Within r²SCAN+rVV10, the reaction GaCH3* → Ga* + CH3* (decomposition of an adsorbed fragment; the group's CH3 moves to a surface Ge atom that is three or more bonds from its site) bridging neighbouring atoms of two dimers in one row (Ge and Ge) on otherwise unpassivated Ge(001)-(2×1) (2.56 nm² cell) is found to have a d(C–Ge) at the TS (bond formed) of 2.48 Å, a R(Ga-C) in the transition-state geometry, bond broken of 2.31 Å and a νi(TS), lower bound of 373 1/cm.